Computed values

Experimentally, ZnS (P63mc) has a = 3.82, c = 24.96 Å (8H). Experimentally, ZnS (wurtzite, P63mc) has a density of 4.09 g/cm³ (natural mineral). HSE06 gives 8H-ZnS a lattice constant a of 3.833 Å, a lattice constant c of 25.07 Å, a density of 4.058 g/cm³, a mean distance to the nearest neighbour of 2.348 Å, a shortest distance from Zn to its first shell of neighbours of 2.347 Å and a longest distance from Zn to its first shell of neighbours of 2.352 Å. PBEsol predicts that BiNaCs₂Br₆ (space group Fm3̄m, No. 225) has a volume of 37 Å³/atom.